DFT results

AlBP<sub>2</sub> [P-4m2]; PBEsol (remark: doubtful: the cell and its end members may not have kept one structure); excess enthalpy over a mechanical mixture of F-43m AlP and F-43m BP: 258.3 meV/atom
AlB<sub>3</sub>P<sub>4</sub> [P-43m]; vdW-DF-C09; excess enthalpy over a mechanical mixture of F-43m AlP and F-43m BP: 247.3 meV/atom